[vdW-DF3-opt1] NiPdB2 [#31]: calculated band gap = 0.00 eV
[AM05] Ti2Hf3Sc [#38]: calculated band gap = 0.00 eV
[PBEsol+DMFT] InRuZr2 [#123]: calculated band gap = 0.00 eV
[HSE12s] Al3GaPAs3 [#8], cell parameters taken from GaAl3PSb3: calculated band gap = 1.20 eV
[HISS+SOC] PtZrSSe3 [#156]: calculated band gap = 0.74 eV
[HSE06] Zn2HgTe3 [I212121]: calculated band gap = 0.39 eV
[HSE06] Pd3Co [#123], biaxially strained by -2% in the (001) plane: calculated band gap = 0.00 eV
[HSE06] Ca2Li2BrCl5 [#1]: calculated band gap = 6.56 eV